Simulation summary

formula & space group & theory & result \\
\hline
Zn2TeSe & R3m & r2SCAN+rVV10 & lattice thermal conductivity along a at 300 K by the Boltzmann equation in r2SCAN 12.24 W/(m K); lattice thermal conductivity along b at 300 K by the Boltzmann equation in r2SCAN 12.24 W/(m K); lattice thermal conductivity along c at 300 K by the Boltzmann equation in r2SCAN 11.53 W/(m K); free path beyond which half of the heat is carried at 300 K by the Boltzmann equation in r2SCAN 101.0 nm; mean lattice thermal conductivity with one isotope of each element at 300 K by the Boltzmann equation in r2SCAN 12.53 W/(m K); share of the heat-carrying phonons' scattering that is by four-phonon collisions at 300 K by the Boltzmann equation in r2SCAN 18.0 % \\
O9 Sr4 Ta2 & P$\bar{3}$c1, no. 165 & DFT-r2SCAN & lattice thermal conductivity along a at 300 K by the Boltzmann equation in r2SCAN 1.70 W/(m K); lattice thermal conductivity along b at 300 K by the Boltzmann equation in r2SCAN 1.70 W/(m K); lattice thermal conductivity along c at 300 K by the Boltzmann equation in r2SCAN 2.08 W/(m K); free path beyond which half of the heat is carried at 300 K by the Boltzmann equation in r2SCAN 10.0 nm; mean lattice thermal conductivity with one isotope of each element at 300 K by the Boltzmann equation in r2SCAN 1.84 W/(m K); share of the heat-carrying phonons' scattering that is by four-phonon collisions at 300 K by the Boltzmann equation in r2SCAN 6.6 % \\
PtSi3P2 & P1 & DFT-r2SCAN & lattice thermal conductivity along a at 300 K by the Boltzmann equation in r2SCAN 27.34 W/(m K); lattice thermal conductivity along b at 300 K by the Boltzmann equation in r2SCAN 29.86 W/(m K); lattice thermal conductivity along c at 300 K by the Boltzmann equation in r2SCAN 27.61 W/(m K); free path beyond which half of the heat is carried at 300 K by the Boltzmann equation in r2SCAN 399.8 nm; mean lattice thermal conductivity with one isotope of each element at 300 K by the Boltzmann equation in r2SCAN 28.58 W/(m K); share of the heat-carrying phonons' scattering that is by four-phonon collisions at 300 K by the Boltzmann equation in r2SCAN 2.2 % \\
Cu2CdGeTe2S2 & C2 & DFT-r2SCAN & lattice thermal conductivity along a at 300 K by the Boltzmann equation in r2SCAN 3.75 W/(m K); lattice thermal conductivity along b at 300 K by the Boltzmann equation in r2SCAN 3.84 W/(m K); lattice thermal conductivity along c at 300 K by the Boltzmann equation in r2SCAN 3.82 W/(m K); free path beyond which half of the heat is carried at 300 K by the Boltzmann equation in r2SCAN 119.8 nm; mean lattice thermal conductivity with one isotope of each element at 300 K by the Boltzmann equation in r2SCAN 3.78 W/(m K); share of the heat-carrying phonons' scattering that is by four-phonon collisions at 300 K by the Boltzmann equation in r2SCAN 13.2 % \\
Mg1 S1 Te1 Zn1 & R3m, no. 160 & r2SCAN+rVV10 & lattice thermal conductivity along a at 300 K by the Boltzmann equation in r2SCAN 17.44 W/(m K); lattice thermal conductivity along b at 300 K by the Boltzmann equation in r2SCAN 17.44 W/(m K); lattice thermal conductivity along c at 300 K by the Boltzmann equation in r2SCAN 11.46 W/(m K); free path beyond which half of the heat is carried at 300 K by the Boltzmann equation in r2SCAN 86.5 nm; mean lattice thermal conductivity with one isotope of each element at 300 K by the Boltzmann equation in r2SCAN 16.27 W/(m K); share of the heat-carrying phonons' scattering that is by four-phonon collisions at 300 K by the Boltzmann equation in r2SCAN 15.0 % \\
MgCd2S3 & Cmc21 & r2SCAN+rVV10 & lattice thermal conductivity along a at 300 K by the Boltzmann equation in r2SCAN 5.64 W/(m K); lattice thermal conductivity along b at 300 K by the Boltzmann equation in r2SCAN 6.14 W/(m K); lattice thermal conductivity along c at 300 K by the Boltzmann equation in r2SCAN 6.94 W/(m K); free path beyond which half of the heat is carried at 300 K by the Boltzmann equation in r2SCAN 148.7 nm; mean lattice thermal conductivity with one isotope of each element at 300 K by the Boltzmann equation in r2SCAN 6.38 W/(m K); share of the heat-carrying phonons' scattering that is by four-phonon collisions at 300 K by the Boltzmann equation in r2SCAN 20.0 % \\
O6 Sn1 Ti2 & P$\bar{3}$1m, no. 162 & DFT-r2SCAN & lattice thermal conductivity along a at 300 K by the Boltzmann equation in r2SCAN 8.29 W/(m K); lattice thermal conductivity along b at 300 K by the Boltzmann equation in r2SCAN 8.29 W/(m K); lattice thermal conductivity along c at 300 K by the Boltzmann equation in r2SCAN 7.93 W/(m K); free path beyond which half of the heat is carried at 300 K by the Boltzmann equation in r2SCAN 74.2 nm; mean lattice thermal conductivity with one isotope of each element at 300 K by the Boltzmann equation in r2SCAN 8.23 W/(m K); share of the heat-carrying phonons' scattering that is by four-phonon collisions at 300 K by the Boltzmann equation in r2SCAN 12.3 % \\
Sr5CaO6 & C2/m & DFT-r2SCAN & lattice thermal conductivity along a at 300 K by the Boltzmann equation in r2SCAN 6.86 W/(m K); lattice thermal conductivity along b at 300 K by the Boltzmann equation in r2SCAN 6.71 W/(m K); lattice thermal conductivity along c at 300 K by the Boltzmann equation in r2SCAN 6.63 W/(m K); free path beyond which half of the heat is carried at 300 K by the Boltzmann equation in r2SCAN 58.9 nm; mean lattice thermal conductivity with one isotope of each element at 300 K by the Boltzmann equation in r2SCAN 6.63 W/(m K); share of the heat-carrying phonons' scattering that is by four-phonon collisions in r2SCAN at 300 K 7.2 % \\
strontium diazide & Fddd, no. 70 & DFT-r2SCAN & lattice thermal conductivity along a at 300 K by the Boltzmann equation in r2SCAN 1.55 W/(m K); lattice thermal conductivity along b at 300 K by the Boltzmann equation in r2SCAN 1.76 W/(m K); lattice thermal conductivity along c at 300 K by the Boltzmann equation in r2SCAN 1.21 W/(m K); free path beyond which half of the heat is carried at 300 K by the Boltzmann equation in r2SCAN 7.8 nm; mean lattice thermal conductivity with one isotope of each element at 300 K by the Boltzmann equation in r2SCAN 1.51 W/(m K); share of the heat-carrying phonons' scattering that is by four-phonon collisions at 300 K by the Boltzmann equation in r2SCAN 50.0 % \\
As1 Bi2 S2 & C2/m, no. 12 & r2SCAN+rVV10 & lattice thermal conductivity along a at 300 K by the Boltzmann equation in r2SCAN 1.18 W/(m K); lattice thermal conductivity along b at 300 K by the Boltzmann equation in r2SCAN 3.49 W/(m K); lattice thermal conductivity along c at 300 K by the Boltzmann equation in r2SCAN 1.31 W/(m K); free path beyond which half of the heat is carried at 300 K by the Boltzmann equation in r2SCAN 24.2 nm; mean lattice thermal conductivity with one isotope of each element at 300 K by the Boltzmann equation in r2SCAN 2.01 W/(m K); share of the heat-carrying phonons' scattering that is by four-phonon collisions at 300 K by the Boltzmann equation in r2SCAN 12.1 % \\
bismuth oxysulphide & Pnnm, no. 58 & r2SCAN+rVV10 & lattice thermal conductivity along a at 300 K by the Boltzmann equation in r2SCAN 2.20 W/(m K); lattice thermal conductivity along b at 300 K by the Boltzmann equation in r2SCAN 1.20 W/(m K); lattice thermal conductivity along c at 300 K by the Boltzmann equation in r2SCAN 2.27 W/(m K); free path beyond which half of the heat is carried at 300 K by the Boltzmann equation in r2SCAN 2.2 nm; mean lattice thermal conductivity with one isotope of each element at 300 K by the Boltzmann equation in r2SCAN 1.89 W/(m K); share of the heat-carrying phonons' scattering that is by four-phonon collisions at 300 K by the Boltzmann equation in r2SCAN 21.0 % \\
Bi2 S2 Te1 & R$\bar{3}$m, no. 166 & r2SCAN+rVV10 & lattice thermal conductivity along a at 300 K by the Boltzmann equation in r2SCAN 2.38 W/(m K); lattice thermal conductivity along b at 300 K by the Boltzmann equation in r2SCAN 2.38 W/(m K); lattice thermal conductivity along c at 300 K by the Boltzmann equation in r2SCAN 0.73 W/(m K); free path beyond which half of the heat is carried at 300 K by the Boltzmann equation in r2SCAN 13.4 nm; mean lattice thermal conductivity with one isotope of each element at 300 K by the Boltzmann equation in r2SCAN 1.84 W/(m K); share of the heat-carrying phonons' scattering that is by four-phonon collisions at 300 K by the Boltzmann equation in r2SCAN 12.0 % \\